crystal & case & method & remark & energy difference ΔE relative to the bulk tetragonal rutile (P42/mnm) phase [meV per cation] & total energy of the uncleaved crystal relative to that of bulk rutile (space group P42/mnm) [meV per cation] \\
\hline
8-cation-layer unsupported (001) slab of anatase TiO2 (space group I41/amd) & zero adsorbate coverage & HSE06 on r2SCAN+rVV10 geometries & not checked against measurements; these methods wrongly put other TiO2 phases below rutile & 151.9 & -91.7 \\